Simulation summary

crystal & system & method & remark & d(C–H) [Å] & height relative to the topmost heavy atom of the surface before adsorption [Å] \\
\hline
Ir(111)-(2×2) with 0.25 ML of O in fcc sites & C atom (in C7H9; bonded to H and 2 C; C-C 1.39 to 1.44 Å) of the adsorbed product of the step Ru(EtCp)2 → Ru(EtCp)* + EtCp*, coverage 0.98 per nm² & r²SCAN+rVV10 & the product may have lower forms & 1.08 & 1.8 \\